DFT results

tungsten disilicide (WSi2) [No. 139], substrate-free layer, 0.68 nm thick, parallel to the (110) plane, 3 atomic layers thick, top surface covered by an ordered fluorine overlayer at 5.6 atoms nm⁻² | PBEsol on rescaled r2SCAN geometries (remark: this method missed its lab check on elements' work functions) | work function (mean of the top and bottom faces): 5.25 eV
monoclinic HfO2 [P21/c], F on O's site next to interstitial H, in its lowest form at each charge | DD-r2SCAN (remark: not checked against measurements) | lowest principal value of the elastic dipole (positive if it expands the crystal) (charge 0): -2.7 eV | middle principal value of the elastic dipole (positive if it expands the crystal) (charge 0): 1.5 eV | highest principal value of the elastic dipole (positive if it expands the crystal) (charge 0): 5.6 eV
gaseous Te(vinyl)2, name: divinyltellurium | CCSD(T)//ωB97X-D3(BJ) (remark: not checked against measurements; the ion is at best metastable) | adiabatic electron affinity: -0.30 eV | anion vertical detachment energy: 0.99 eV
Rh6Sn4B [No. 194], relaxed using the r2SCAN functional | HSE | mean Fermi velocity: 5.62 ×10⁵ m/s